Simulation summary

compound; symmetry; experiment; functional; result
hexagonal Ca2ZnO3; P-6m2; -; r2SCAN; "density ρ 3.597 g/cm^3; average distance from each atom to its closest neighbor 2.211 angstrom; cell length a 3.870 angstrom; lattice parameter c 13.77 angstrom; ⟨d⟩ from the Ca site to its 5 NNs 2.276 angstrom"
α-titanium; -; density = 4.5 g/cm³ (α, hexagonal), a = 2.95, c = 4.684 Å (α, hP2, 298 K); PBEsol; "density ρ 4.778 g/cm^3; average distance from each atom to its closest neighbor 2.836 angstrom; cell length a 2.896 angstrom; lattice parameter c 4.582 angstrom; minimum Ti–neighbor distance d_min 2.836 angstrom"
rhombohedral NaLiTa2O6; R32; -; PBEsol; "density ρ 7.178 g/cm^3; average distance from each atom to its closest neighbor 2.021 angstrom; cell length a 5.357 angstrom; lattice parameter c 13.62 angstrom; ⟨d⟩ from the Na site to its 12 NNs 2.742 angstrom"
tetragonal RuCo2Ni; P4/mmm; -; PBE; "density ρ 9.872 g/cm^3; average distance from each atom to its closest neighbor 2.543 angstrom; cell length a 3.612 angstrom; lattice parameter c 3.580 angstrom; ⟨d⟩ from the Ru site to its 12 NNs 2.546 angstrom"